Calculated properties

Compound & Space group & Case & Method & Remark & Result & observed \\
\hline
Cd3 Mg4 Se8 Te2 Zn3 & Cm & - & hybrid DFT (HSE06) & - & calculated E_gap 1.59 eV & - \\
As1 Mg2 Ni3 & R-3m & neutral Ni vacancy (VNi), supercell size: 24 atoms & DFT (r2SCAN) & - & average outward relaxation of the first-neighbor shell around the defect 0.003 Å; maximum change in position of a host atom 0.039 Å & - \\
B2 iron monoaluminide & - & Mo substituting for Fe (MoFe), 1/16 substitution & DFT (r2SCAN) & doubtful: it includes the strain energy of another functional's geometry & ΔE_sub -0.80 eV & - \\
Al1 Pd2 & Pnma & Cd substituting for Al (CdAl), 1/8 substitution & MS-B86bl & - & electronic density of states near the Fermi level (within about 0.4 eV) 0.359 states/eV per atom & - \\
As2 Mg1 O6 & P-31m & neutral interstitial As (As_i), supercell size: 27 atoms & mBJ & - & calculated largest Eg near the Fermi energy 1.524 eV; calculated HOMO-LUMO gap 0.000 eV & - \\
Ru3Pt5 & P4/mmm & - & DFT (PBEsol) & without LO-TO splitting & highest-frequency Γ mode without LO–TO splitting 221 1/cm & - \\
Au2AgIn2 & Pmmn & (010) surface, 9.3 Å film & hybrid DFT (HSE06) & doubtful: it includes the strain energy of another functional's geometry & specific surface energy 0.68 J m⁻² & - \\
Al6 Ir1 Si2 & P31m & neutral Al vacancy (VAl) (4-fold site), supercell size: 27 atoms & rev-vdW-DF2 & - & electronic density of states near the Fermi level (within about 0.4 eV) 0.303 states/eV per atom & - \\
Mo3 S6 Se2 V1 & Cm & neutral interstitial vanadium, 24-atom simulation cell, with respect to the elemental phases & OFR2 & doubtful: it includes the strain energy of another functional's geometry & E_form -0.79 eV & - \\
Cu1 Ge2 La1 Ni1 & Cmme & Si substituting for Ge (SiGe) (5-fold site), 1/12 substitution & HSE12 & - & electronic density of states near the Fermi level (within about 0.4 eV) 0.288 states/eV per atom & - \\
Au1 I7 Pb2 & P-1 & neutral interstitial I (I_i), supercell size: 30 atoms & DFT (LDA) & - & calculated largest Eg near the Fermi energy 0.287 eV; calculated HOMO-LUMO gap 0.000 eV & - \\
Ca1 Pd2 Sb1 & Pnma & Sr substituting for Ca (SrCa), 1/8 substitution & DFT (PBEsol) & - & ΔE_sub 0.06 eV & - \\
Hf1 O4 Zn2 & Pbam & Nb substituting for Hf (NbHf), 1/4 substitution & MACE-MPA-0 (machine-learned potential) & - & ΔE_sub 2.91 eV & - \\
Hf1 Pt1 S6 Sn1 & - & Al substituting for Pt (AlPt) in a sheet, 1/4 substitution & DFT (r2SCAN) & - & work function φ 6.95 eV & - \\
(010) Au2 Co1 La5 surface & Pbam & 6.2 Å thick film & PBEsol+DMFT & - & largest long-lived d-shell local moment in the paramagnetic state 0.090 μB; maximum instantaneous local moment of a d shell 1.420 μB; effective mass enhancement 1.021 & - \\
B2 V3 & P4/mbm & Pb substituting for vanadium (Pb_V) (6-fold site), 1/18 substitution & DFT (PBEsol) & - & electronic density of states near the Fermi level (within about 0.4 eV) 0.443 states/eV per atom & - \\
(110) O6 Sn1 Ta2 surface & C2/m & 3.5 Å thick film & r2SCAN+rVV10 & doubtful: it includes the strain energy of another functional's geometry & specific surface energy 0.83 J m⁻² & - \\
SrHfP2 & R3m & (11-20) surface, 9.6 Å film & DFT (r2SCAN) & - & specific surface energy 1.05 J m⁻² & - \\
LiNbO3-type zinc metastannate & R3c & - & LC-ωPBE & - & calculated largest Eg near the Fermi energy 8.489 eV; calculated HOMO-LUMO gap 8.489 eV & band gap = 3.4 eV \\
Al1 Ga1 In1 Sb3 & Pm & Cd substituting for Al (CdAl) (site 2 of 2), 1/4 substitution & r2SCAN+rVV10 & - & ΔE_sub 0.70 eV & - \\
Co1 Mo1 V2 & Fm-3m & - & DFT (PBEsol) & - & electronic density of states near the Fermi level (within about 0.4 eV) 1.069 states/eV per atom; spin polarization near the Fermi level 23.67 %; maximum spin magnetic moment on a single atom 0.708 μB & - \\
Mo2 Se1 Te3 & - & freestanding sheet & HSE12 & - & electronic density of states near the Fermi level (within about 0.4 eV) 0.183 states/eV per atom & - \\
Bi1 Mn1 Pd6 & P4/mmm & neutral Bi vacancy (VBi), supercell size: 32 atoms & r2SCAN+rVV10 & - & electronic density of states near the Fermi level (within about 0.4 eV) 0.714 states/eV per atom; spin polarization near the Fermi level -8.01 %; net spin magnetization integrated over the cell 20.59 μB; maximum spin magnetic moment on a single atom 4.333 μB & - \\
(001) Mg1 Rh1 Zr1 surface & Pnma & 4.1 Å thick film & hybrid DFT (HSE06) & - & work function φ 2.83 eV & - \\
fluorite-type PtSn2 & - & Pb substituting for Sn (PbSn), 1/16 substitution & DFT (PBEsol) & - & ΔE_sub 0.52 eV & - \\
Fe13 Ga9 & C2/m & neutral H interstitial (H_i), Fe-rich case, periodic cell with 44 atoms & r2SCAN+rVV10 & doubtful: it includes the strain energy of another functional's geometry & E_form 0.50 eV & - \\
Al1 Co2 Ir1 & - & (110)-cut slab, with a thickness of about 7 Å & DFT (PBEsol) & - & calculated E_gap 0.00 eV & - \\
Mg4Ta3MnN8 & R-3m & neutral Mn-on-Ta antisite, 32-atom cell & r2SCAN+rVV10 & - & electronic density of states near the Fermi level (within about 0.4 eV) 0.251 states/eV per atom; spin polarization near the Fermi level 48.07 %; net spin magnetization integrated over the cell 12.06 μB; maximum spin magnetic moment on a single atom 3.947 μB & - \\
Al1 La1 Ni1 Pt1 & R3m & neutral Ni on the Al site (NiAl), supercell size: 32 atoms & hybrid DFT (HSE06) & - & electronic density of states near the Fermi level (within about 0.4 eV) 0.439 states/eV per atom & - \\
(11-20) Co3 Cu2 Ni1 surface & P-6m2 & 4.9 Å thick film & DFT (r2SCAN) & - & electronic density of states near the Fermi level (within about 0.2 eV) 0.728 states/eV per atom; spin polarization near the Fermi level -58.57 %; maximum spin magnetic moment on a single atom 2.101 μB & - \\
Ga1 In7 Te8 & C2 & Cd substituting for In (CdIn) (site 5 of 5), 1/14 substitution & DFT (r2SCAN) & - & ΔE_sub 0.23 eV & - \\
Y4CuSn8 & Pmm2 & La substituting for Y (site 2 of 4), 1 in 8 & rev-vdW-DF2 & - & electronic density of states near the Fermi level (within about 0.4 eV) 0.385 states/eV per atom & - \\